With r2SCAN, we obtain for CrCoPt2 (P4/mmm) a number of 3d electrons per chromium atom in filled states of 4.9, an occupied Cr 3d band center relative to the Fermi level of -2.43 eV, a number of 3d electrons per cobalt atom in filled states of 7.6, an occupied Co 3d band center relative to the Fermi level of -2.74 eV, a number of 5d electrons per platinum atom in filled states of 9.0 and an occupied Pt 5d band center relative to the Fermi level of -3.99 eV.